DFT results

Within PBEsol, LaWN2 in P4/mmm is found to have a direction-averaged resistivity scaling figure of merit (ρ0λ) of 11.33 10⁻¹⁶ Ω m², a bulk resistivity × MFP, basal plane of 8.996 10⁻¹⁶ Ω m², a c-axis resistivity–mean free path product of 23.52 10⁻¹⁶ Ω m², a Poisson's ratio (Voigt–Reuss–Hill average) of 0.244, a longitudinal sound speed in the polycrystalline material of 5.975 km s⁻¹ and a transverse elastic wave velocity in the polycrystal of 3.477 km s⁻¹.

Hf₂BSe in R3m was studied in PBEsol, where its direction-averaged resistivity scaling figure of merit (ρ0λ) equals 16.71 10⁻¹⁶ Ω m², its bulk resistivity × MFP, basal plane equals 13.14 10⁻¹⁶ Ω m², its c-axis resistivity–mean free path product equals 36.59 10⁻¹⁶ Ω m², its Poisson's ratio (Voigt–Reuss–Hill average) equals 0.213, its longitudinal sound speed in the polycrystalline material equals 5.038 km s⁻¹ and its transverse elastic wave velocity in the polycrystal equals 3.044 km s⁻¹.

Within PBEsol, ScPt₂Ag intermetallic in I4/mmm is found to have a direction-averaged resistivity scaling figure of merit (ρ0λ) of 13.70 10⁻¹⁶ Ω m², a bulk resistivity × MFP, basal plane of 14.79 10⁻¹⁶ Ω m², a c-axis resistivity–mean free path product of 11.93 10⁻¹⁶ Ω m², a Poisson's ratio (Voigt–Reuss–Hill average) of 0.318, a longitudinal sound speed in the polycrystalline material of 4.469 km s⁻¹ and a transverse elastic wave velocity in the polycrystal of 2.310 km s⁻¹.

Within r2SCAN, yttrium nickel silicide (YNiSi) in P-6m2 (remark: doubtful: it relaxed to a cell whose proportions differ from the given one's by over 8%) is found to have a direction-averaged resistivity scaling figure of merit (ρ0λ) of 9.297 10⁻¹⁶ Ω m², a bulk resistivity × MFP, basal plane of 7.860 10⁻¹⁶ Ω m², a c-axis resistivity–mean free path product of 14.65 10⁻¹⁶ Ω m², a Poisson's ratio (Voigt–Reuss–Hill average) of 0.323, a longitudinal sound speed in the polycrystalline material of 5.680 km s⁻¹ and a transverse elastic wave velocity in the polycrystal of 2.905 km s⁻¹.

Within PBEsol, SrPd2Au in R-3m is found to have a direction-averaged resistivity scaling figure of merit (ρ0λ) of 14.40 10⁻¹⁶ Ω m², a bulk resistivity × MFP, basal plane of 10.84 10⁻¹⁶ Ω m², a c-axis resistivity–mean free path product of 41.81 10⁻¹⁶ Ω m² and a Poisson's ratio (Voigt–Reuss–Hill average) of 0.306.

Nb₂Mo intermetallic in I4/mmm was studied in PBEsol, where its direction-averaged resistivity scaling figure of merit (ρ0λ) equals 5.886 10⁻¹⁶ Ω m², its bulk resistivity × MFP, basal plane equals 5.451 10⁻¹⁶ Ω m², its c-axis resistivity–mean free path product equals 7.003 10⁻¹⁶ Ω m², its Poisson's ratio (Voigt–Reuss–Hill average) equals 0.367, its longitudinal sound speed in the polycrystalline material equals 5.598 km s⁻¹ and its transverse elastic wave velocity in the polycrystal equals 2.567 km s⁻¹.

Ta2AuMg in P4/mmm was studied in PBEsol, where its direction-averaged resistivity scaling figure of merit (ρ0λ) equals 9.042 10⁻¹⁶ Ω m², its bulk resistivity × MFP, basal plane equals 7.176 10⁻¹⁶ Ω m², its c-axis resistivity–mean free path product equals 18.84 10⁻¹⁶ Ω m², its Poisson's ratio (Voigt–Reuss–Hill average) equals 0.364, its longitudinal sound speed in the polycrystalline material equals 3.757 km s⁻¹ and its transverse elastic wave velocity in the polycrystal equals 1.737 km s⁻¹.

Within PBEsol, PtAuAg₂ intermetallic in P4mm is found to have a direction-averaged resistivity scaling figure of merit (ρ0λ) of 9.243 10⁻¹⁶ Ω m², a bulk resistivity × MFP, basal plane of 8.277 10⁻¹⁶ Ω m², a c-axis resistivity–mean free path product of 12.06 10⁻¹⁶ Ω m², a Poisson's ratio (Voigt–Reuss–Hill average) of 0.382, a longitudinal sound speed in the polycrystalline material of 3.774 km s⁻¹ and a transverse elastic wave velocity in the polycrystal of 1.648 km s⁻¹.

Ti₂PtPd intermetallic in P4/mmm was studied in PBEsol, where its direction-averaged resistivity scaling figure of merit (ρ0λ) equals 6.497 10⁻¹⁶ Ω m², its bulk resistivity × MFP, basal plane equals 6.782 10⁻¹⁶ Ω m², its c-axis resistivity–mean free path product equals 5.992 10⁻¹⁶ Ω m², its Poisson's ratio (Voigt–Reuss–Hill average) equals 0.323, its longitudinal sound speed in the polycrystalline material equals 5.229 km s⁻¹ and its transverse elastic wave velocity in the polycrystal equals 2.673 km s⁻¹.

Within PBEsol, Rh₂Cu₃ intermetallic in R-3m (on the lattice of Au2Cu3) is found to have a direction-averaged resistivity scaling figure of merit (ρ0λ) of 10.10 10⁻¹⁶ Ω m², a bulk resistivity × MFP, basal plane of 11.29 10⁻¹⁶ Ω m² and a c-axis resistivity–mean free path product of 8.349 10⁻¹⁶ Ω m².

Within PBEsol, PdNiCuSn intermetallic in I-4m2 is found to have a direction-averaged resistivity scaling figure of merit (ρ0λ) of 9.437 10⁻¹⁶ Ω m², a bulk resistivity × MFP, basal plane of 11.64 10⁻¹⁶ Ω m², a c-axis resistivity–mean free path product of 6.843 10⁻¹⁶ Ω m², a Poisson's ratio (Voigt–Reuss–Hill average) of 0.369, a longitudinal sound speed in the polycrystalline material of 4.766 km s⁻¹ and a transverse elastic wave velocity in the polycrystal of 2.172 km s⁻¹.

MgY₂Au intermetallic in P4/mmm was studied in PBEsol, where its direction-averaged resistivity scaling figure of merit (ρ0λ) equals 15.08 10⁻¹⁶ Ω m², its bulk resistivity × MFP, basal plane equals 13.87 10⁻¹⁶ Ω m², its c-axis resistivity–mean free path product equals 18.25 10⁻¹⁶ Ω m², its Poisson's ratio (Voigt–Reuss–Hill average) equals 0.293, its longitudinal sound speed in the polycrystalline material equals 3.760 km s⁻¹ and its transverse elastic wave velocity in the polycrystal equals 2.033 km s⁻¹.

ZrCuAg intermetallic in I4mm was studied in PBEsol, where its direction-averaged resistivity scaling figure of merit (ρ0λ) equals 22.39 10⁻¹⁶ Ω m², its bulk resistivity × MFP, basal plane equals 17.21 10⁻¹⁶ Ω m², its c-axis resistivity–mean free path product equals 56.30 10⁻¹⁶ Ω m² and its Poisson's ratio (Voigt–Reuss–Hill average) equals 0.410.

HfTiNS in R3m was studied in PBEsol, where its direction-averaged resistivity scaling figure of merit (ρ0λ) equals 9.196 10⁻¹⁶ Ω m², its bulk resistivity × MFP, basal plane equals 9.966 10⁻¹⁶ Ω m², its c-axis resistivity–mean free path product equals 7.965 10⁻¹⁶ Ω m², its Poisson's ratio (Voigt–Reuss–Hill average) equals 0.240, its longitudinal sound speed in the polycrystalline material equals 6.441 km s⁻¹ and its transverse elastic wave velocity in the polycrystal equals 3.768 km s⁻¹.

Pd2CuIn in I4/mmm was studied in PBEsol, where its direction-averaged resistivity scaling figure of merit (ρ0λ) equals 10.91 10⁻¹⁶ Ω m², its bulk resistivity × MFP, basal plane equals 14.17 10⁻¹⁶ Ω m², its c-axis resistivity–mean free path product equals 7.469 10⁻¹⁶ Ω m², its Poisson's ratio (Voigt–Reuss–Hill average) equals 0.353, its longitudinal sound speed in the polycrystalline material equals 4.645 km s⁻¹ and its transverse elastic wave velocity in the polycrystal equals 2.213 km s⁻¹.

Within PBEsol, MgWRh2 in P4/mmm is found to have a direction-averaged resistivity scaling figure of merit (ρ0λ) of 7.618 10⁻¹⁶ Ω m², a bulk resistivity × MFP, basal plane of 8.007 10⁻¹⁶ Ω m², a c-axis resistivity–mean free path product of 6.944 10⁻¹⁶ Ω m², a Poisson's ratio (Voigt–Reuss–Hill average) of 0.264, a longitudinal sound speed in the polycrystalline material of 5.180 km s⁻¹ and a transverse elastic wave velocity in the polycrystal of 2.935 km s⁻¹.